DFT results

| crystal | space group | functional | result |
|---|---|---|---|
| YMgPdGa | #216 | DFT (r2SCAN) | mean Y Bader volume 15.3 Å^3; mean Mg Bader volume 6.5 Å^3; mean Pd Bader volume 29.0 Å^3; mean Ga Bader volume 27.2 Å^3 |
| Ca2IrPdAl4 | Amm2 | DFT (r2SCAN) | mean Ca Bader volume 14.3 Å^3; mean Ir Bader volume 40.5 Å^3; mean Pd Bader volume 34.0 Å^3; mean Al Bader volume 14.3 Å^3 |
| Co₂NiInN | #123 | DFT (r2SCAN) | mean Co Bader volume 10.8 Å^3; mean Ni Bader volume 10.8 Å^3; mean In Bader volume 15.7 Å^3; mean N Bader volume 8.1 Å^3 |
| orthorhombic Ba(H₂PO₄)₂ | - | DFT (r2SCAN) | mean Ba Bader volume 24.5 Å^3; mean H Bader volume 1.4 Å^3; mean P Bader volume 2.9 Å^3; mean O Bader volume 17.0 Å^3 |